- Ba4GaTaO8 [Cmmm]: GW (G0W0 from r2SCAN) calculated lowest direct bandgap 5.28 eV, VBM quasiparticle weight Z 0.76, QP weight at the CBM 0.85, calculated E_gap with SO coupling 5.26 eV, calculated lowest direct bandgap including spin-orbit interaction 5.26 eV
- K2TlIrBr6 [R-3]: HSE06 calculated lowest direct bandgap 2.85 eV, calculated E_gap with SO coupling 2.45 eV, calculated lowest direct bandgap including spin-orbit interaction 2.66 eV
- orthorhombic perovskite sodium nickel fluoride: HSE06 calculated lowest direct bandgap 6.27 eV
- Li2Sr2Nb4O13 [I4/mmm]: HSE06 calculated lowest direct bandgap 3.52 eV, calculated E_gap with SO coupling 2.91 eV